Q: What does r2SCAN+rVV10 give for a Cl atom (bonded to Zr, and to Al of the surface; Cl-Zr 2.62 Å, Cl-surface Al 2.27 Å; one of 2 alike) of intact adsorbed ZrCl4 on bare α-Al2O3(0001) (coverage 0.73 per nm²)?
A: The height above the adsorbate-free surface's top heavy atom is 2.4 Å.